Simulation summary

the aqueous cleavage of the Ge-O bond of GeF3-OSi(OH)3 (a cluster model of a silicate of Ge) by H3PO4 (3 further explicit waters, etchant at 1 mol/L, associative path) was studied in ωB97M-V/SMD//B3LYP-D4 (remark: this method missed its lab check), where its electronic energy of the fourth transition state relative to the separated reactants (H transfer) equals -105.4 kJ/mol, its electronic energy of the fourth intermediate relative to the separated reactants (adduct) equals -112.6 kJ/mol, its electronic energy of the fifth transition state relative to the separated reactants (H transfer) equals -100.3 kJ/mol, its electronic energy of the fifth intermediate relative to the separated reactants (adduct) equals -102.4 kJ/mol, its electronic energy of the sixth transition state relative to the separated reactants (Ge-O breaks) equals -90.0 kJ/mol and its electronic energy of the product complex relative to the separated reactants equals -100.2 kJ/mol.

the breaking of the Nb-O bond in a cluster model of Nb2O5, NbO(OH)2-ONbO(OH)2, by aqueous H2O2 along a pathway that preserves the latter's O-O bond (3 extra explicit H2O, [etchant] = 1 M, incoming ligand coordinates to the metal first) was studied in ωB97M-V/SMD//B3LYP-D4 (remark: this method missed its lab check; no saddle was found, so a constrained structure stands in for it; includes the metal's uptake of water; the metal may hold too few waters; forms with a further bridge, which can be much lower, were left out), where its electronic energy of the fourth transition state relative to the separated reactants (Nb-O breaks) equals -89.2 kJ/mol.

the aqueous cleavage of the V-O bond of VO(OH)2-OVO(OH)2 (a cluster model of V2O5) by H2O2 (keeping its O-O bond) (3 further explicit waters, etchant at 1 mol/L, a path on which the metal first binds the new group) was studied in ωB97M-V/SMD//B3LYP-D4 (remark: this method missed its lab check; includes the metal's uptake of water; the metal may hold too few waters; forms with a further bridge, which can be much lower, were left out), where its electronic energy of the fourth transition state relative to the separated reactants (V-O breaks) equals -49.3 kJ/mol.

Within ωB97M-V/SMD//B3LYP-D4, Ge-Ge bond cleavage in Ge(OH)F$_{2}$-GeH$_{3}$ (a cluster model of germanium) by HF$_{2}$⁻ in aqueous solution (3 further explicit waters, etchant at 1 mol/L, associative path) (remark: this method missed its lab check) is found to have an electronic energy of the fourth transition state relative to the separated reactants (2 H transfers) of 60.9 kJ/mol and an electronic energy of the product complex relative to the separated reactants of -67.6 kJ/mol.